DFT results

Calculations on migration of the O_C–V_C pair in 4H-silicon carbide (path: the lowest for long-range travel within one plane, charge +2) with HSE (remark: a rival form or path lies close; not checked against measurements) yield a lowest principal component of the activation elastic dipole tensor, transition state minus the orientation average of the ground state (positive if the crystal expands) of -22.0 eV, a ΔP_2 (ΔP_1 ≤ ΔP_2 ≤ ΔP_3), principal values of the saddle-point elastic dipole minus the orientation-averaged ground-state dipole, positive = expansive of -1.7 eV and a max. principal value of the migration dipole tensor, transition state minus orientational average of the ground state (> 0 for expansion) of 31.4 eV.
With GGA-PBEsol, we obtain for substitutional Si (Si_C) in cubic diamond (carbon) (neutral) a diagonal element of the isotropic on-site force-constant matrix of Si of 50.0 eV/Å².
Calculations on rutile TiO2 with 2 Sc for Ti and 1 O vacancy in 8 formula units (lowest arrangement found, (001) film at -2% biaxial strain, space group Imm2, the ideal rutile cell's axes a ≤ b) with PBEsol on r2SCAN+rVV10 geometries (remark: not checked against measurements) yield an a-axis Born effective charge averaged over the Ti atoms of 5.46 e, an average Born effective charge of Ti along the b axis of 5.46 e, a mean titanium Born dynamical charge along c of 6.16 e, an a-axis Born effective charge averaged over the Sc atoms of 4.28 e, an average Born effective charge of Sc along the b axis of 4.28 e and a mean scandium Born dynamical charge along c of 4.89 e.
With PBEsol + non-self-consistent spin-orbit coupling on rescaled r2SCAN geometries, we obtain for an isolated [110] nanowire with a diameter of 0.55 nm, made of Au (gold) (No. 225) (4 atoms per repeat) a density of states at the Fermi level of 0.312 states/(eV atom).
With r2SCAN+rVV10, we obtain for the reaction Si-C + HCl → Si-Cl + H-C of one molecule with one Si-C bond in hybrid organosilica glass (SiCOH) with CH2 substituted for one in four bridging oxygens (simulation cell Si32C16O48H32) (at one 1.87 Å bond picked for a low transition state, with the attacked Si bonded to 2 O and 2 C, and the leaving C to 2 H and 2 Si at angles of 108°, 108° and 120° to the bond, with the molecule beside it, before it reacts) (remark: the glass is a bond-switching model) a QTAIM charge of the attacked Si center of 3.03 e, a Bader charge on the leaving C atom of -1.43 e, a Bader charge on the Cl atom of the molecule of -0.48 e and a net Bader charge on the transferring H of 0.43 e.
Calculations on tricarbonyl(trimethylenemethane)ruthenium adsorbed on a full inhibitor layer of trimethoxy(propyl)silane (bound by Si(nPr)(OMe)3 + H* → SiC5H13O2* + CH4O; 1.8 per nm²), less one molecule per cell, on TiN(111), with a full layer of O in the places of the next N, and H on one O in three (1.62 nm² cell) with transition-state theory on rev-vdW-DF2//r2SCAN+rVV10 (remark: not checked against measurements; with estimated vibrations) yield an Arrhenius activation energy E_a,des for desorption of the intact molecule, T = 250 °C of 0.57 eV, a 150 °C rate constant for desorption as the intact molecule, as log10(k/s⁻¹) of 10.8, a 250 °C rate constant for desorption as the intact molecule, as log10(k/s⁻¹) of 12.1 and a 350 °C rate constant for desorption as the intact molecule, as log10(k/s⁻¹) of 13.0.
With RPBE on rescaled r2SCAN geometries, we obtain for N trapped at a vacancy of Sc in Al3Sc (Pm-3m) (N next to 4 Al and 1 Sc, including the vacancy's formation, N taken from NH3 with release of H2, removed Sc referred to the pure element) (remark: not checked against measurements) a solution energy E_sol excluding zero-point energy of 2.65 eV and a ZPE-corrected solution energy (ZPE from r2SCAN) of 2.23 eV.
With scalar-relativistic r2SCAN, we obtain for an isolated pair of neutral Fe and In atoms (lowest electronic state found, spin-unrestricted) a ⟨S²⟩ at 2.2 Å of 4.07 and a ⟨S²⟩ at 2.4 Å of 4.17.
Calculations on an Ag-on-Si substitution (Ag_Si) in sinoite (disilicon dinitride oxide) with HSE (remark: less sure for a partly filled d or f shell; the host's gap may be too narrow) yield a (-2/-3) triple acceptor level above the valence band of 4.42 eV and a (-2/-3) triple acceptor level below the conduction band of 2.18 eV.
With ωB97X-D3(BJ), we obtain for the reactant complex of the gas-phase oxidative addition Ru(acac)2(CO) + HCl → RuH(acac)2Cl(CO) (singlet; acac: acetylacetonate) an entropy difference ΔS vs. free reactants (298 K, 1 bar) of -128.6 J/(mol K) and a Hirshfeld group charge Q of the atoms originating from the first reactant of -0.18 e.
With one-shot HSE06 on r2SCAN+rVV10 orbitals and geometries, we obtain for a T-phase (P42/nmc) HfO2 (101) film with 6 layers of metal ions and vacuum on both sides (indexed on a 3.6 × 3.6 × 5.2 Å cell, 1×2 cell, bare, doped with 2 Al for Hf and 1 O vacancy per 89 Å² cell, dopants in the middle layers) (remark: not checked against measurements; the doped film is only metastable) a reaction energy for Al doping from corundum with monoclinic HfO2 as the by-product of 0.754 eV per Al.
Calculations on an intact N2 molecule in the interstitial space of amorphous In–Ga–Zn oxide (In/Ga/Zn = 2/1/3) (at a site beside a void where it rests at charge 0 as an N2 molecule, with N bonded to no metal, and N bonded to Zn at 2.20 Å, Fermi level at the conduction band minimum, against N2 gas) with HSE (remark: a learned potential made the glass; not checked against measurements; without dispersion; one site in one model) yield a charged-state formation energy (q = 0) of 1.79 eV.
With r2SCAN on r2SCAN+rVV10 geometries, we obtain for a Si atom (bonded to 4 O, and to O of the surface) of intact adsorbed Si(OEt)4 on a-HfO2 (6.7 OH/nm²) (coverage 0.84 per nm²) (remark: one small patch, and a learned potential made the glass; a bond of the surface opens) a Bader effective charge of silicon in the ground state of 3.21 e, a Bader charge on Si in the core-hole state, including the charge of the hole of 3.35 e and an adsorbate's uptake of Bader electrons in response to core ionisation (overstates the charge transfer) of 0.23.
Calculations on V_O near the a-Al2O3/a-InGaZn4O7 interface (6.7 Å into the amorphous InGaZn4O7 from interface 2, total charge 0, reaction: the O vacancy + H2 → 2 H on its cations) with HSE (remark: one path at one site in one model; the products have a lower arrangement; not checked against measurements) yield an energy of the final state with respect to the neutral site plus free H2 of 0.61 eV.
With B2GP-PLYP-D3(BJ)//ωB97X-D3(BJ), we obtain for electron-impact dissociative attachment of InCl2Br gas forming InClBr and Cl⁻ (remark: not checked against measurements) a reaction threshold energy from thermochemistry at 0 K of 0.06 eV.
With rev-vdW-DF2, we obtain for RhI* on the Si-terminated RhSi(011) surface (MnP structure type, axes b < a < c) a shortest interfacial Rh–Si bond, adsorbate Rh to surface Si of 2.20 angstrom, a shortest bond from adsorbate Rh to surface Rh of 2.69 angstrom, a shortest interfacial I–Rh bond, adsorbate I to surface Rh of 3.08 angstrom and a length of the Rh–I bond in the adsorbed state of 2.58 angstrom.
With r²SCAN, we obtain for the Σ13 (111) twist grain boundary in fcc Al (remark: this method missed its lab check) a grain boundary energy of 0.318 J/m^2 and an area-normalized excess volume of 0.18 angstrom.
Calculations on Mo_3/α-cristobalite SiO2(101), Cl coverage 4.9 per nm² (unreacted with the surface) with rev-vdW-DF2 (remark: the same calculation in r2SCAN+rVV10 missed its lab check; rests on an intact structure that is metastable against reacting with the surface; the flat form isn't level) yield an energy of the heaped or upright form less the flat-lying form of -0.12 eV.
With HSE, we obtain for C on O's site in a stack of orthorhombic Hf0.5Zr0.5O2 between TiN(111) electrodes with 5.6 more O per nm² (1.4 Å from the electrode's outer plane at interface 1, at a site bonded to 2 Hf + 3 Ti, 6.3×10¹³ per cm²) (remark: one site in one model; run without spin; only its sign was checked against measurements) a change in electron barrier height, ΔΦ_B,n (positive = higher EWF) of 0.20 eV.
Calculations on Al(N(CH3)2) adsorbed on W(110) with rev-vdW-DF2 (remark: this method missed its lab check) yield a ΔE_form (ref. Al(s), CH4(g), NH3(g), H2(g)) of 0.01 eV.
Calculations on Hf0.5Zr0.5O2 in the tetragonal P42/nmc structure with Fe replacing 6.25% of the cations, charge-balanced by vacancies on 1.56% of the O sites (stress-free, one quasi-random Hf15Zr15Fe2O63 cell) with GGA-PBEsol (remark: not checked against measurements) yield a smallest of the three pseudocubic lattice parameters of 5.058 angstrom, an intermediate edge length of the pseudocubic cell of 5.065 angstrom and a max(a_pc, b_pc, c_pc) of 5.165 angstrom.
Calculations on an O atom (bonded to 2 Ta at 2.01 to 2.09 Å and 1 Hf at 2.14 Å; 1.7 Å into the amorphous HfO2 from the electrode's outer plane) in a stack of amorphous HfO2 between TaN(001) electrodes with 4.8 more O per nm² with r2SCAN ΔSCF (remark: atoms' shifts narrowly missed their lab check; one small model of the interface; the stack has a lower, rebuilt form; the oxide's binding energies are probably too high) yield an O 1s XPS peak position in binding energy (E_F = 0, calibrated to one measured peak) of 530.65 eV.
Calculations on TaSi2 (tantalum disilicide) (No. 180) (0.2 at.% excess Si) with RPBE + transition-state theory with r2SCAN vibrations (remark: the same calculation in r2SCAN missed its lab check on diffusion in compounds; a lower path may exist) yield an activation energy for net-transport (non-tracer) diffusion of Ta along the c axis at 300 °C of 4.28 eV, a lg D of Ta parallel to c at 100 °C, mass-transport diffusivity rather than tracer diffusivity, D in cm² s⁻¹ of -62.0, a lg D of Ta parallel to c at 300 °C, mass-transport diffusivity rather than tracer diffusivity, D in cm² s⁻¹ of -41.8 and a lg D of Ta parallel to c at 400 °C, mass-transport diffusivity rather than tracer diffusivity, D in cm² s⁻¹ of -36.2.
Calculations on the gas-phase dissociative electron attachment e⁻ + ZnF(OH) → Zn(OH) + F⁻ with PBE0-D3(BJ)//ωB97X-D3(BJ) (remark: not checked against measurements) yield a reaction threshold energy from thermochemistry at 0 K of 1.87 eV.